DFT results

Mn<sub>3</sub>Au<sub>4</sub> (I4/mmm, no. 139); PET-OMat-S (machine-learned potential) (remark: not the ground state); C<sub>44</sub> 58.81 GPa; Poisson's ratio (Voigt–Reuss–Hill average) 0.389
Fe<sub>5</sub>Co (P2/m, no. 10); PBEsol+SOC; magnetic moment 2.32 μB per atom
In5GaSe6 (P3m1), neutral Ga-on-In antisite (site 4 of 5), 36-atom cell; vdW-DF-cx; calculated widest gap in the density of states around E<sub>F</sub> 0.360 eV; calculated HOMO-LUMO energy gap ΔE<sub>HL</sub> 0.360 eV
La3Rh9P2 (P-3m1); r2SCAN; density of states within about 0.4 eV of the Fermi energy 0.601 states/eV per atom
CoRe<sub>2</sub>O<sub>8</sub> (P-3, no. 147), neutral O vacancy (1-fold site), relative to the pure elements, supercell of 33 atoms; LDA (remark: doubtful: it includes the strain energy of another functional's geometry); formation energy E<sub>f</sub> 4.37 eV
Ba2IrCuO6 (Fm-3m), Ni substituting for Cu, 1 in 4; PBEsol (remark: doubtful); density of states within about 0.4 eV of the Fermi energy 0.577 states/eV per atom; DOS spin polarization near E<sub>F</sub> -3.81 %; net magnetic moment of the simulation cell (spin only) 9.347 μ_B; highest spin magnetic moment among all atomic sites 1.667 μ_B
Pd<sub>3</sub>Au<sub>3</sub>Ag (P6<sub>3</sub>/m, no. 176); PET-OMat-S (machine-learned potential); Hill shear modulus 35.63 GPa; E<sub>Hill</sub> 98.46 GPa; C<sub>11</sub> 194.7 GPa; C<sub>12</sub> 122.3 GPa; C<sub>13</sub> 99.40 GPa; C<sub>33</sub> 214.7 GPa
IrPt<sub>2</sub>S<sub>6</sub> (C2/m, no. 12), neutral Pt vacancy, 27-atom supercell; HISS; density of states within about 0.4 eV of the Fermi energy 0.237 states/eV per atom
Ga<sub>4</sub>NP<sub>2</sub>Sb (11-20) (P3m1, no. 156), film thickness 5.7 Å; r2SCAN; ionization potential 5.22 eV
V6WGe (Amm2), neutral V vacancy (site 1 of 4), 32-atom cell, from the pure elements; BEEF-vdW (remark: doubtful: it includes the strain energy of another functional's geometry); formation energy E<sub>f</sub> 2.56 eV
CdZn4S3Se2 (I-4m2), (100) surface, 3.9 Å film; HSE06; calculated lowest direct bandgap 3.039 eV
Hf<sub>2</sub>ZrNbN<sub>3</sub> (11-20) (R3m, no. 160), film thickness 7.9 Å; LDA; calculated band gap E<sub>g</sub> 0.00 eV
In<sub>6</sub>AlSb<sub>7</sub> (I-4m2, no. 119), neutral Sb vacancy (site 4 of 4), relative to the pure elements, supercell of 28 atoms; r2SCAN; formation energy E<sub>f</sub> 2.27 eV
3R-LaCuO<sub>2</sub>, substitutional Te impurity at the Cu site, doped with 12.5% tellurium; r2SCAN+rVV10; calculated widest gap in the density of states around E<sub>F</sub> 2.209 eV; calculated HOMO-LUMO energy gap ΔE<sub>HL</sub> 0.000 eV
Be<sub>12</sub>Pd (I4/mmm, no. 139), substitutional Cd impurity at the Pd site, 1-in-4 replacement; PBEsol; density of states within about 0.4 eV of the Fermi energy 0.202 states/eV per atom
MoSeTe (Imm2, no. 44), atomically thin sheet, 1 layer thick; HISS; ionization potential 5.51 eV